Compound & Space group & Theory & Remark & Result \\
\hline
RuCo2PtRh2Al6 & Pmm2 & TM & - & theoretical band gap 0.00 eV \\
Ca2Pd4AgSb3 & P-4m2 & HISS+SOC & doubtful & density of states within about 0.2 eV of the Fermi level 0.318 states/eV per atom \\
P8S9 & R-3m & HSE06+D3(BJ) & - & theoretical smallest direct gap 0.689 eV \\
Cs2SnBr4I2 & I4/mmm & BLYP & - & mean electron mass 0.41 electron masses \\